According to PBEsol, orthorhombic MoLaP$_{3}$ (Ama2) (2 GPa) has a distance from phosphorus to the furthest atom in its first coordination sphere of 2.466 angstrom and a (V − V$_{0}$)/V$_{0}$ of -6.463 %.
According to rev-vdW-DF2, monoclinic Al$_{2}$B$_{4}$N$_{5}$P (Cm) (+1.6% (001) biaxial strain) has a distance from phosphorus to the furthest atom in its first coordination sphere of 1.969 angstrom and a strain component in the direction normal to (001) of -3.968 %.